First-principles data

We ran DFT (r2SCAN) on GdRhP (I41md) and found that its volume that each H atom adds is 1.8 Å³.